Crystal	Space group	System	Method	Strain energy [meV per atom]	Mean in-plane normal stress in the tension-positive convention [GPa]
tetragonal KTaAs₂	I4̄2d, No. 122	biaxially strained by -0.8% in the (001) plane	r2SCAN+SOC	0.444	-0.263
tetragonal ZrNi₂Si₂	I4/mmm, No. 139	biaxially strained by +1.2% in the (001) plane	SevenNet-l3i5 (machine-learned potential)	2.333	2.204